DFT results

PBE+D3 run on ordered CdS0.875Se0.125 (P3m1, trigonal), +4.5% uniaxial strain along [1-100] finished: calculated band-gap energy = 0.73 eV